Computed values

Zn₆SSe₅ in Pmm2, Fe-on-Zn substitution (site 3 of 4), 1 out of 24 | GGA-PBEsol | total magnetic moment per cell 4 μ_B | largest atomic spin magnetic moment 3.179 μ_B
SnCaP₂O₈ in C2/m, Si-on-P substitution, 1 out of 6 | GGA-PBEsol | total magnetic moment per cell 1 μ_B | largest atomic spin magnetic moment 0.398 μ_B
beta′-MoO3 in P21/c, Ni substituting for Mo (site 1 of 2), 1 in 8 | r²SCAN | total magnetic moment per cell 2 μ_B | largest atomic spin magnetic moment 0.852 μ_B
PbAgBr₃ in Pm, neutral Br vacancy defect (site 1 of 3), 35 atoms per supercell | DFT-LDA | total magnetic moment per cell 1 μ_B | largest atomic spin magnetic moment 0.448 μ_B
Ba2YAuO6 in Fm-3m, neutral Y vacancy, 40-atom cell | PBEsol+SOC (remark: doubtful: the moment doesn't fit the electron count, so bands are partly filled on this k-mesh) | total magnetic moment per cell 2.723 μ_B | largest atomic spin magnetic moment 0.284 μ_B | maximum absolute local orbital moment 0.096 μ_B
SiO₂ in P2₁/c, Ga-on-Si substitution (site 3 of 4), 1 out of 16 | r2SCAN+D3(BJ) | total magnetic moment per cell 1 μ_B | largest atomic spin magnetic moment 0.360 μ_B
chalcopyrite AlCuS₂, Cr-on-Al substitution, 1 out of 10 | r²SCAN | total magnetic moment per cell 3 μ_B | largest atomic spin magnetic moment 3.002 μ_B
TaScPb₂O₆ in Pmm2, Cl-on-O substitution (site 3 of 5), 16.7% Cl doping | rSCAN | total magnetic moment per cell 0.907 μ_B | largest atomic spin magnetic moment 0.111 μ_B
L12 Ni₃Pt in Pm3̄m, Bi-on-Pt substitution, 1 out of 8 | GGA-PBEsol (remark: doubtful) | total magnetic moment per cell 15.5 μ_B
LiLa2FeO6 in R-3, Rh substituting for Fe, 1 in 4 | r2SCAN+rVV10 (remark: not the ground state) | total magnetic moment per cell 11 μ_B | largest atomic spin magnetic moment 2.444 μ_B
CsPO₂H₂ in Pnma, Si-on-P substitution, 1 out of 8 | GGA-PBEsol | total magnetic moment per cell 1 μ_B | largest atomic spin magnetic moment 0.216 μ_B
IrK₂F₆ in P3̄m1, Sr-on-K substitution, 1 out of 6 | r2SCAN+D3(BJ) | total magnetic moment per cell 2 μ_B | largest atomic spin magnetic moment 0.397 μ_B